Task: estimate the HISS result for a regular Al-O bond in the near-interface region of Al2O3 on the In-terminated (001) surface of InAs (2.4 Å into the amorphous Al2O3 from interface 1, the upper cation-terminated (001) face of InAs against Al2O3, total charge 0, reaction: among the atoms of Al-O + H2, a step that breaks O-Al, O-Al, Al-O, Al-O, Al-O, Al-O and H-H and forms In-H, Al-O, Al-O, O-Al and O-H) (remark: one path at one site in one model; an end point may not be fully relaxed; not checked against measurements).
Answer: EFS − EIS 0.14 eV